1. baddeleyite (ZrO2), Se substitutional on O (Se_O), on the O site with 4 Zr neighbours at a mean 2.21 Å, net spin 0 μB at charge +6 and 1 μB at charge +5, in a metastable form at charge +6: DD-r2SCAN (remark: it has rearranged away from the named sites; one charge is never the lowest (negative U); an unsure charge correction; one vibration describes it poorly; such values missed their lab check) dimensionless Huang–Rhys coupling constant S for the defect relaxing in charge state +6 from its charge +5 geometry 73, effective phonon frequency ħΩ for charge state +6 in the +6/+5 configuration coordinate diagram 25 meV, dimensionless Huang–Rhys coupling constant S for the defect relaxing in charge state +5 from its charge +6 geometry 150, effective phonon frequency ħΩ for charge state +5 in the +6/+5 configuration coordinate diagram 20 meV
2. wurtzite AlN (P63mc), Zn on Al's site next to interstitial H, net spin 0 μB at charge 0 and 1 μB at charge -1, in a metastable form at charge 0: HISS (remark: one charge is never the lowest (negative U); one vibration describes it poorly; from an extrapolated curve; such values missed their lab check) dimensionless Huang–Rhys coupling constant S for the defect relaxing in charge state -1 from its charge 0 geometry 110